Calculated properties

MgCuTlTe2 in I-4m2, no. 119 by r2SCAN+rVV10 (remark: without LO-TO splitting) -> highest zone-center phonon 287 cm⁻¹
PtSr2 in Pnma, no. 62 by DFT-LDA -> volume 32 Å³ per atom
Ho2Ti2O7 in Fd-3m by r²SCAN (remark: 4f moments left out) -> magnetic moment 0.0 μB per atom
Al2GaSc in P4/mmm, no. 123 by a learned potential, harmonic, on a structure that the potential relaxed and DFT didn't -> lowest optical phonon at Γ (negative if imaginary) by a learned potential 156 cm⁻¹, highest phonon at Γ without the LO shift by a learned potential 331 cm⁻¹, lowest phonon among the waves that double the cell (negative if imaginary) by a learned potential 83 cm⁻¹, most imaginary phonon (negative, or 0 if there is none) by a learned potential 0 cm⁻¹, top of the phonon spectrum by a learned potential 348 cm⁻¹, mean phonon frequency by a learned potential 211 cm⁻¹
BiPt2Te in R-3m, no. 166 by r2SCAN+rVV10 -> density 12.61 g/cm³, cohesive energy 4.47 eV/atom, states at Fermi level 0.37 per eV per atom
PbSi2O5 in C2, no. 5 by r²SCAN -> formation energy -2.6 eV per atom
Mn2Ba2SbPF2 in P4mm, no. 99 by r²SCAN -> density-of-states mass of the electrons 1.43 mₑ, electron mass in the lightest direction 1.05 mₑ, electron mass in the heaviest direction 6.52 mₑ, electrons' distance to the next band at their edge 0.10 eV, density-of-states mass of the holes 2.11 mₑ, hole mass in the lightest direction 0.37 mₑ
In3ICl2 in Cmcm, no. 63 by r2SCAN+rVV10, averaged at 300 K -> mean hole mass 0.33 mₑ
Ga3Sc2Lu3O12 garnet by r²SCAN -> volume 12 Å³ per atom
Ti2FeLiO6 in R3, no. 146 by r2SCAN+U -> largest atomic moment 3.94 μB, magnetisation 0.00 T, lead of parallel spins over the best other order -2 meV per magnetic atom
PdAu2Cd in P4/mmm by r²SCAN -> phonon-limited resistivity at 300 K along the best direction 3.45 μΩ cm, ratio of the highest to the lowest resistivity by direction 2.52, phonon-limited resistivity at 77 K by Ziman's formula in r2SCAN 0.89 μΩ cm, rise of the phonon-limited resistivity with temperature at 300 K in r2SCAN 0.34 % per K, Drude lifetime of the electrons at 300 K in r2SCAN 29.5 fs, plasma energy in r2SCAN 6.20 eV
vacancy-ordered double perovskite rubidium hexabromopalladate by r2SCAN+rVV10 -> field gradient Vzz at Br 55.15 10²¹ V/m², asymmetry η of the gradient at Br 0.00, quadrupole resonance frequency of ⁷⁹Br 205.81 MHz, quadrupole coupling of ⁷⁹Br 411.63 MHz